DFT results

[HSE] Ti2Si3 (P63/mmc), neutral Si vacancy (V_Si) (7-fold site), 40-site supercell: density of states within about 0.4 eV of the Fermi level = 0.389 states/eV per atom
[TM] GaAuAgTi (P4/nmm): density of states within about 0.4 eV of the Fermi level = 0.614 states/eV per atom, spin polarisation near the Fermi level = 5.81 %, largest spin moment on one atom = 0.721 μB
[GAM] CoRhMo2 (Pmmm): density of states within about 0.4 eV of the Fermi level = 0.859 states/eV per atom
[optPBE-vdW] CoRh5Mo2 (Amm2), neutral Mo vacancy (V_Mo) (site 2 of 2), 32-site supercell: density of states within about 0.4 eV of the Fermi level = 0.955 states/eV per atom, spin polarisation near the Fermi level = -1.55 %, net spin moment of the cell = 1.636 μB, largest spin moment on one atom = 0.605 μB
[r²SCAN] Ti3Fe (Cmcm), neutral Ti vacancy (15-fold site), 24-atom cell: density of states within about 0.4 eV of the Fermi level = 1.136 states/eV per atom
[rev-vdW-DF2] NiAs-type titanium monosulfide: density of states within about 0.4 eV of the Fermi level = 0.644 states/eV per atom
[r²SCAN] Nb2IrRh (P4/mmm), Hf substituting for Nb, 1 in 16: density of states within about 0.4 eV of the Fermi level = 0.771 states/eV per atom
[r²SCAN] uranium oxyselenide (P4/nmm) (remark: doubtful: the run may have ended in a false, metastable or unconverged electronic or spin state): density of states within about 0.4 eV of the Fermi level = 1.675 states/eV per atom, spin polarisation near the Fermi level = 99.24 %
[SOGGA11] Co6FeGe (P-6m2), substitutional Ga impurity at the Co site (Ga_Co) (site 1 of 2), 1/18 substitution: density of states within about 0.4 eV of the Fermi level = 1.393 states/eV per atom, spin polarisation near the Fermi level = -24.37 %, net spin moment of the cell = 26.17 μB, largest spin moment on one atom = 2.270 μB
[HISS] IrMo3Ta4 (Pmmm), neutral Mo vacancy (V_Mo) (8-fold site), 32-site supercell: density of states within about 0.4 eV of the Fermi level = 0.465 states/eV per atom
[GGA-PBEsol] Zn2Au2Mg3 (Cmmm), neutral Au vacancy (V_Au), 28-site supercell: density of states within about 0.4 eV of the Fermi level = 0.289 states/eV per atom
[r2SCAN+SOC] PbCuYbSe3 (Cmcm): density of states within about 0.4 eV of the Fermi level = 1.789 states/eV per atom
[HSE03] ZnAu11Ba (P-1): density of states within about 0.4 eV of the Fermi level = 0.249 states/eV per atom
[r²SCAN] Zn2Pt3La2 (P21/m): density of states within about 0.4 eV of the Fermi level = 0.496 states/eV per atom
[HSE] L12 Rh3Ti, substitutional Ru impurity at the Ti site (Ru_Ti), 1/8 substitution: density of states within about 0.4 eV of the Fermi level = 0.464 states/eV per atom
[HSE] Ir4ZrMg3 (P4/mmm), neutral Mg vacancy (V_Mg) (site 3 of 3), 32-site supercell: density of states within about 0.4 eV of the Fermi level = 0.328 states/eV per atom
[LDA] iron disilicide (P4/mmm), substitutional Be impurity at the Fe site (Be_Fe), 1/8 substitution: density of states within about 0.4 eV of the Fermi level = 0.408 states/eV per atom
[BEEF-vdW] WPd5Cu4 (P4/mmm): density of states within about 0.4 eV of the Fermi level = 0.702 states/eV per atom
[r²SCAN] Pt3IrZr2Si4 (P-4m2), neutral Ir antisite on the Zr site (Ir_Zr), 40-site supercell: density of states within about 0.4 eV of the Fermi level = 0.294 states/eV per atom
[HSEsol] HfTa3V4C8 (Pm), neutral C vacancy (site 7 of 8), 32-atom cell: density of states within about 0.4 eV of the Fermi level = 0.330 states/eV per atom
[GGA-PBEsol] Ni2SrGe2 (Fmmm) (remark: doubtful: it relaxed to a cell whose proportions differ from the given one's by over 8%): density of states within about 0.4 eV of the Fermi level = 0.650 states/eV per atom
[MS-B86bl] ZnRhSr2 (R3m): density of states within about 0.4 eV of the Fermi level = 0.597 states/eV per atom
[HSE] ZnCuIrY3Mg3 (P3): density of states within about 0.4 eV of the Fermi level = 0.669 states/eV per atom
[GGA-PBEsol] Sr2Cu3S5 (Immm): density of states within about 0.4 eV of the Fermi level = 0.404 states/eV per atom
[r²SCAN] AuPtCa2N (P4/mmm), neutral Pt antisite on the Au site (Pt_Au), 30-site supercell: density of states within about 0.4 eV of the Fermi level = 0.401 states/eV per atom
[LDA] Ca2RuAlO6 (Fm-3m) (remark: not the ground state): density of states within about 0.4 eV of the Fermi level = 0.475 states/eV per atom, spin polarisation near the Fermi level = -0.38 %, largest spin moment on one atom = 0.244 μB
[r2SCAN+SOC] SnW2TaS8, substitutional Se impurity at the S site (Se_S) (next to 3 W) in a sheet, 1/32 substitution: density of states within about 0.4 eV of the Fermi level = 0.267 states/eV per atom
[r²SCAN] Cu2Ti(010) surface (Cmcm), 11.3 Å thick film: density of states within about 0.4 eV of the Fermi level = 0.615 states/eV per atom
[r²SCAN] SnSi7 (P21/m), neutral F interstitial (F_i), 32-site supercell: density of states within about 0.4 eV of the Fermi level = 0.063 states/eV per atom
[GGA-PBEsol] Ga6PdCe (P4/mmm), neutral Ce antisite on the Ga site (Ce_Ga) (next to 5 Ga), 32-site supercell (remark: doubtful): density of states within about 0.4 eV of the Fermi level = 1.516 states/eV per atom, spin polarisation near the Fermi level = 45.29 %
[GGA-PBEsol] Al8CuPt2Ir (C222), neutral Cu antisite on the Pt site (Cu_Pt) (next to 8 Al and 2 Ir), 36-site supercell: density of states within about 0.4 eV of the Fermi level = 0.413 states/eV per atom
[LDA] CrB-type zirconium monosilicide: density of states within about 0.4 eV of the Fermi level = 0.345 states/eV per atom